With optB86b-vdW, we obtain for Ir₄N (space group Pm-3m) a heat of formation of 0.8 eV per atom. Calculations on LuGeS (space group P4/nmm) with PET-MAD-S 1.6 (machine-learned potential) yield a heat of formation of -1.5 eV per atom. Calculations on AlIn₂NSb₂ (space group P3m1) with PET-OMat-S (machine-learned potential) yield a heat of formation of 0.1 eV per atom. With PET-OMat-S (machine-learned potential), we obtain for V₂WC₂Si (space group P6₃/mmc) a heat of formation of -0.3 eV per atom. Calculations on TiVTaS6 (space group P3m1) with GGA-PBEsol (remark: doubtful: it includes the strain energy of another functional's geometry) yield a heat of formation of -1.2 eV per atom. With HSE, we obtain for AlGa₃NAs₃ (space group Pm) a heat of formation of -0.4 eV per atom. Calculations on NiY₂P (space group Amm2) with SevenNet-0 (machine-learned potential) yield a heat of formation of -1.0 eV per atom. With HSE, we obtain for Al₉NbTi₂ (space group P-3m1) (remark: doubtful: it includes the strain energy of another functional's geometry) a heat of formation of -0.4 eV per atom.